Simulation summary

Ca substituting for C in 4H-SiC (4H polytype, hexagonal (h) C site, charge -1, 1 unpaired electron, Ca relaxed off the site, no free-carrier scattering, 1e20 defects/cm³) was studied in r²SCAN + T-matrix and Boltzmann transport (remark: this method missed its lab check on dopants that give free carriers; the defect's scattering is probably a little low; leaves out scattering by the defect's spin or reorientation; rough, as an atom is too loosely held to be harmonic; its structure depends on the supercell's size), where its mode-averaged phonon-defect scattering rate at ν = 2 THz equals 200 ns⁻¹, its mode-averaged phonon-defect scattering rate at ν = 3 THz equals 4.0 ns⁻¹, its mode-averaged phonon-defect scattering rate at ν = 4 THz equals 22 ns⁻¹, its mode-averaged phonon-defect scattering rate at ν = 6 THz equals 190 ns⁻¹, its mode-averaged phonon-defect scattering rate at ν = 8 THz equals 200 ns⁻¹ and its mode-averaged phonon-defect scattering rate at ν = 12 THz equals 160 ns⁻¹.